DFT results

formula; symmetry; method; elastic Debye temperature θ_D [K]
Mo3Rh4Co; Cmm2; GGA-PBEsol; 442.7